Crystal  Symmetry  Case  Theory  e²qQ/h of ⁷³Ge [MHz]  EFG asymmetry (V_xx − V_yy)/V_zz  Atomic spin population (Voronoi partitioning) [electrons]  PAW-sphere s spin population of the atom [electrons]  p-orbital spin population in the atom's PAW sphere [electrons]
rutile GeO2  P42/mnm  Tc dopant on a Ge site, charge 0, spin 3/2, about D2h symmetry, nucleus: Ge with 6 O at 1.86 to 1.92 Å, 2.92 Å from the atom with the most spin, mean of 2 alike  HSE06  -21.1  0.67  0.010  0.009  0.004